transition-state theory on rev-vdW-DF2//r2SCAN+rVV10 predicts that the reaction [C3H7O]* + MoO2Cl2 → Cl* + [C3H7O]MoO2Cl at a full inhibitor layer of isopropanol (bound by iPrOH → C3H7O* + ½ H2; 5.0 per nm²) on bare TiN(100) (1.78 nm² cell, gas at 10 Pa) (remark: not checked against measurements; from a constrained structure, not a true saddle; in the adsorbed product the ligand only bridges to the surface; the products lie above the transition state; the top may be a constrained point on the way into the layer; with estimated vibrations) has a log10 kr (reverse reaction, kr in s⁻¹) at 400 °C of 11.8.

transition-state theory on optB88-vdW//r2SCAN+rVV10 gives the reaction C8H18O3P* + H2 → OctPO3H2 + H* at a full inhibitor layer of octylphosphonic acid (bound by OctPO3H2 → PC8H18O3* + ½ H2; 5.4 per nm²) on bare Cu(111) slab (1.48 nm² cell, gas at 10 Pa) (remark: r2SCAN+rVV10 missed its lab check on layers' densities and losses; a higher saddle may lie on the way) a log10 kr (reverse reaction, kr in s⁻¹) at 250 °C of 8.5 and a log10 γ (γ = reaction probability per collision) at 250 °C of -12.7.